Simulation summary

formula & space group & system & theory & remark & result \\
\hline
Mg$_{3}$Y$_{2}$Cu intermetallic & P6$_{3}$/mmc, No. 194 & (10-10)-oriented surface, thickness t = 15.2 Å & r2SCAN+SOC & doubtful: it includes the strain energy of another functional's geometry & surface energy 0.96 J m-2 \\
Zr$_{4}$N (zirconium nitride) & Pm-3m, No. 221 & neutral zirconium vacancy defect (12-fold site), calculated in a cell of 40 atoms & DFT-r2SCAN & - & mean density of states in a window of roughly ±0.4 eV centred on E$_{F}$ 0.799 states/eV per atom \\